Calculated properties

We ran PBEsol on triclinic Hg2Ag3CuSi2S8 (P1, triclinic) (at 1.5 GPa) and found that its conduction-band effective mass is 0.15 m_0.